Formula  Space group  Case  expt.  Method  Remark  Surface energy [J/m²]
VNbO4  I-4m2  (100) surface, 7.7 Å film  -  DFT (PBEsol)  -  0.8
AgGaSbCl  R3m  (11-20) surface, 8.7 Å film  -  PBE+rVV10L  doubtful: it includes the strain energy of another functional's geometry  0.3
C1 Hf4 N3  R$\bar{3}$m, No. 166  (11$\bar{2}$0) surface plane, 4.8 Å slab  -  DFT (PBEsol)  -  3.4
Au1 Pd1  P$\bar{6}$m2, No. 187  (11$\bar{2}$0) surface plane, 8.4 Å slab  -  PET-OMat-S (machine-learned potential)  -  1.2
N2 V1 W1  Imm2, No. 44  (100) surface plane, 7.1 Å slab  -  DFT (r2SCAN)  doubtful: it includes the strain energy of another functional's geometry  2.9
Hf2CrN3  P-3m1  (10-10) surface, 5.5 Å film  -  RPBE  doubtful: it includes the strain energy of another functional's geometry  2.2
Y3Si2I  P-3m1  (11-20) surface, 6.2 Å film  -  DFT (PBEsol)  -  1.3
Ta2O5  Pmmn  (010) surface, 6.5 Å film  -  DFT (PBE)  doubtful: it includes the strain energy of another functional's geometry  0.6
Mg1 N2 Zr1  R$\bar{3}$m, No. 166  (10$\bar{1}$0) surface plane, 3.7 Å slab  -  DFT (PBE)  -  2.0
tetragonal rutile vanadium(IV) oxide  -  (100) surface plane, 4.5 Å slab  -  SevenNet-l3i5 (machine-learned potential)  -  0.9
wurtzite indium monophosphide  -  (11$\bar{2}$0) surface plane, 10.4 Å slab  InP (F-43m): surface energy = 0.86 J/m² (single crystal, (110) face, indentation bend fracture)  Vashishta (force field)  -  0.5
La1 Ni2 Si1  R$\bar{3}$m, No. 166  (11$\bar{2}$0) surface plane, 6.0 Å slab  -  SevenNet-0 (machine-learned potential)  -  1.0
Lu1 Ni4 P2  P4$_{2}$/mnm, No. 136  (001) surface plane, 8.9 Å slab  -  DFT (r2SCAN)  doubtful: it includes the strain energy of another functional's geometry  2.0
ZrTi4N5  Immm  (001) surface, 15.2 Å film  -  DFT (PBEsol)  -  2.9
C1 Hf1 N1 Zr1  R3m, No. 160  (11$\bar{2}$0) surface plane, 4.9 Å slab  -  vdW-DF  doubtful: it includes the strain energy of another functional's geometry  3.2
Ge1 Ir1 Pt1 Si1  P2$_{1}$/m, No. 11  (010) surface plane, 5.4 Å slab  -  revPBE  doubtful: it includes the strain energy of another functional's geometry  1.6
cristobalite-like germanium(IV) selenide  I$\bar{4}$2d, No. 122  (110) surface plane, 8.2 Å slab  -  DFT (PBEsol)  -  0.5
As2 Co2 Sr1  I4/mmm, No. 139  (101) surface plane, 7.5 Å slab  -  DFT (r2SCAN)  doubtful: it includes the strain energy of another functional's geometry  1.0
Mg4S3Te  P3m1  (11-20) surface, 10.4 Å film  -  DFT (PBEsol)  -  0.4
ilmenite-type zinc tin trioxide  R$\bar{3}$, No. 148  (0001) surface plane, 14.3 Å slab  -  WC  doubtful: it includes the strain energy of another functional's geometry  0.6
NbAl  P-6m2  (11-20) surface, 10.3 Å film  -  DFT (PBEsol)  doubtful: it includes the strain energy of another functional's geometry  2.0
L1₀-ordered AuAg  -  (101) surface plane, 9.6 Å slab  -  EAM (force field)  -  0.9
A-type scandium sesquioxide  -  (0001) surface plane, 16.6 Å slab  -  rigid-ion Morse (force field)  -  0.5
Ni1 Ru1  P4/mmm, No. 123  (101) surface plane, 8.5 Å slab  -  DFT (PBE)  -  2.0